First-principles data

Formula & Symmetry & Case & Method & Result \\
\hline
CNiZr & P-62m, no. 189 & - & r2SCAN & compression modulus 236 GPa \\
MnIn2SbO8 & Cmmm & - & r2SCAN+U & Mn 3d orbital occupancy per atom 4.7; normalized first moment of the occupied Mn 3d projected density of states about E_F -3.99 eV; In 5s orbital occupancy per atom 0.5; normalized first moment of the occupied In 5s projected density of states about E_F -5.04 eV; In 5p orbital occupancy per atom 0.7; normalized first moment of the occupied In 5p projected density of states about E_F -3.39 eV \\
MnPdSb4 & P2/m, no. 10 & - & r2SCAN & net spin moment 0.0 Bohr magnetons per atom \\
GaMg2Zn6 & P-3m1, no. 164 & - & r2SCAN & ΔE_f -0.1 eV/atom \\
Sc4Si3 & I-43d, no. 220 & - & r2SCAN & 11 component of the elastic stiffness tensor in Voigt notation 189 GPa; 12 component of the elastic stiffness tensor in Voigt notation 39.3 GPa; 44 component of the elastic stiffness tensor in Voigt notation 46.9 GPa \\
CaP2Sn2Sr & P4mm, no. 99 & Mössbauer signal from 119Sn nuclei & r2SCAN+rVV10 & average Mössbauer isomer shift (IS) referenced to CaSnO3 or SnO2 2.28 mm/s \\
Rb6S7Sn2 & P212121, no. 19 & - & r2SCAN+rVV10 & bulk-to-shear modulus ratio 2.18; longitudinal sound velocity v_L 3.10 km s⁻¹; shear wave velocity 1.65 km s⁻¹; average speed of sound 1.85 km s⁻¹; Debye characteristic temperature 172 K; minimal lattice thermal conductivity (k_min) 0.35 W/m·K \\
CoLi6O4 & P42/nmc, no. 137 & - & r2SCAN+U & atomic volume 9 Å³/atom \\